Calculated properties

H-terminated Ge(100)-(2×1) (one H per dimer atom), etch step (*Ge)2GeF2 + F2(g) → (*Ge)GeF3 + *GeF (F2 breaking the Ge-Ge back bond; once the site has reacted with 1 HF), 1.28 nm² cell; r2SCAN+rVV10 (remark: not checked against measurements); ΔE (separated reactants → product) -6.17 eV; ΔE<sub>r</sub> for the best of the sites examined (separated reactants to product) -6.36 eV
second transition state in the aqueous oxidation of the Si-Si bond of Si(OH)-Si at a corner of a ten-atom cage cut from silicon and capped with H, as on a (111) face (a cluster model of silicon) by HO2⁻, 3 further explicit waters, etchant at 1 mol/L, multistep oxidation; at this point: Si-O forms, Si-Si breaks, O-O breaks and H transfer; ωB97M-V/SMD//B3LYP-D4; Wiberg bond index (WBI) for the Si-Si bond to the departing group 0.60; intrinsic atomic orbital partial charge on the central silicon atom 0.85 e; partial charge on the leaving silicon from intrinsic atomic orbital analysis 0.10 e
bare Ir(111), C atom (bonded to 3 H and O) of intact adsorbed SiMe3(OMe), coverage 0.98 per nm²; RPBE ΔSCF on r2SCAN+rVV10 geometries (remark: not checked against measurements); core-level C 1s binding-energy shift (relative to C bonded to 3 H and O in gaseous SiMe3(OMe), after adding the adsorbate-free surface's work function) -1.09 eV
amorphous SiO<sub>2</sub> surface with an OH density of 4.1 nm⁻², reaction O-H* + TiCl4 → O-TiCl3* + HCl at a full inhibitor layer of acetic acid (bound by AcOH + OH* → C2H3O2* + H2O; 3.4 per nm²), 1.45 nm² cell; optB88-vdW//r2SCAN+rVV10 (remark: not checked against measurements; one patch of a glass that a learned potential made; the slab has a lower form); saddle-point energy relative to the isolated reactants 0.54 eV; reaction barrier from the adsorbed state 1.42 eV; energy change of reaction from isolated reactants to adsorbed products -0.07 eV; net reaction energy with reactants and products at infinite separation 0.13 eV
amorphous InZnO_x (In/Zn = 1/3), Zn atom (neighbours O at 2.01, 2.13, 2.15, 2.26 and 2.34 Å; H at 1.71 Å; nearest metal Zn at 2.82 Å; 1.71 Å from the defect) at interstitial H (charge -1; as H on metal; nearest metals Zn at 1.7 Å, Zn at 1.7 Å, In at 2.6 Å, Zn at 2.8 Å and Zn at 3.0 Å); LAK ΔSCF on r2SCAN geometries (remark: not checked against measurements; a learned potential made the glass; usually not the lowest form at this charge; includes a lasting rearrangement of the glass; without the cell's charged background, about 0.2 eV higher per unit of positive charge); E<sub>B</sub>(Zn 2p) − ⟨E<sub>B</sub>(Zn 2p, defect-free film)⟩ -0.19 eV
amorphous In-Ga-Zn-O (In:Ga:Zn = 2:1:1), O atom (bonded to 3 In and 1 Zn; 3.24 Å from the defect) at an O vacancy (charge 0; the missing O was bonded to 2 In, 1 Ga and 1 Zn; nearest metals Ga at 1.7 Å, In at 2.0 Å, In at 2.2 Å, Zn at 2.2 Å and Zn at 3.1 Å); r²SCAN (remark: not checked against measurements; a learned potential made the glass; it may ionize in a larger cell; with the core hole its sign may differ); initial-state contribution to the O 1s binding energy shift from the average over O atoms in the defect-free film 0.12 eV; initial-state chemical shift of the O 1s XPS binding energy from the same atom's defect-free value 0.01 eV
amorphous In<sub>2</sub>O<sub>3</sub> (a-In<sub>2</sub>O<sub>3</sub>), In atom (bonded to 6 O; 3.54 Å from the defect) at an O vacancy holding one H (charge -1; as H on metal; the missing O was bonded to 3 In; nearest metals In at 2.1 Å, In at 2.4 Å, In at 2.5 Å, In at 3.2 Å and In at 3.6 Å); HSE06 on r2SCAN geometries (remark: such values missed their lab check, which had only other elements; a learned potential made the glass; it may ionize in a larger cell; metals trap two of the electrons, and in HSE06 such forms are almost never as stable as charge +1; includes a lasting rearrangement of the glass); ¹¹⁵In nuclear quadrupole coupling constant (C_Q) 109 MHz
non-crystalline AlOF, ligand transfer F* + SiHCl(CH3)2 → Cl* + SiHF(CH3)2, which hands Cl to a top Al atom (originally bonded to 4 F and 2 O), 1.39 nm² cell; r2SCAN+rVV10 (remark: one site of one small amorphous model; the starting site has a lower form); QTAIM charge of the reacting Al atom in the transition state 2.62 e; QTAIM charge of the reacting F atom in the transition state -0.91 e; QTAIM charge of the reacting Si atom in the transition state 2.91 e; QTAIM charge of the reacting Cl atom in the transition state -0.79 e